Computed values

Task: estimate the r2SCAN on HSE06 geometries result for a pair made of zinc-site copper and oxygen-site nitrogen in wurtzite ZnO (charge -1, spin 1/2, about C3v symmetry, nucleus: O with 4 Zn at 1.95 to 2.01 Å, 3.8 Å from the atom with the most spin, mean of 6 alike) (remark: in a test radical the isotropic part was over 25% off the all-electron value).
Answer: ¹⁷O A_iso 1.44 MHz and uniaxial hyperfine constant b of the oxygen-17 nucleus (A∥ = a + 2b) -0.14 MHz